r²SCAN+rVV10 predicts that BaPtBi2 [Cmcm, #63] has a σ_abs/V for a small spherical nanoparticle in water at λ = 400–700 nm of 20 μm²/μm³ and a σ_abs/V for a small spherical nanoparticle in water at λ = 700–1350 nm of 7.3 μm²/μm³.
DFT (r2SCAN) predicts that ScCo4Zn [F-43m] has a σ_abs/V for a small spherical nanoparticle in water at λ = 400–700 nm of 17 μm²/μm³ and a σ_abs/V for a small spherical nanoparticle in water at λ = 700–1350 nm of 4.0 μm²/μm³.
DFT (r2SCAN) gives La3Al4Ge2 [C2/m, #12] a σ_abs/V for a small spherical nanoparticle in water at λ = 400–700 nm of 15 μm²/μm³ and a σ_abs/V for a small spherical nanoparticle in water at λ = 700–1350 nm of 4.5 μm²/μm³.
DFT (r2SCAN) gives HfCuZn11 [C2/m] a σ_abs/V for a small spherical nanoparticle in water at λ = 400–700 nm of 10 μm²/μm³ and a σ_abs/V for a small spherical nanoparticle in water at λ = 700–1350 nm of 4.6 μm²/μm³.
DFT (r2SCAN) gives Sr3Pd8In [R3m, #160] a σ_abs/V for a small spherical nanoparticle in water at λ = 400–700 nm of 20 μm²/μm³ and a σ_abs/V for a small spherical nanoparticle in water at λ = 700–1350 nm of 4.1 μm²/μm³.
DFT (r2SCAN) gives Sc5RuIn2 [Pbam] a σ_abs/V for a small spherical nanoparticle in water at λ = 400–700 nm of 16 μm²/μm³ and a σ_abs/V for a small spherical nanoparticle in water at λ = 700–1350 nm of 5.2 μm²/μm³.
DFT (r2SCAN) gives L12 FePt3 [Pm-3m, #221] a σ_abs/V for a small spherical nanoparticle in water at λ = 400–700 nm of 8.8 μm²/μm³ and a σ_abs/V for a small spherical nanoparticle in water at λ = 700–1350 nm of 2.1 μm²/μm³.
DFT (r2SCAN) predicts that CrRh2O6 [P4_2/mnm, #136] has a σ_abs/V for a small spherical nanoparticle in water at λ = 400–700 nm of 9.4 μm²/μm³ and a σ_abs/V for a small spherical nanoparticle in water at λ = 700–1350 nm of 12 μm²/μm³.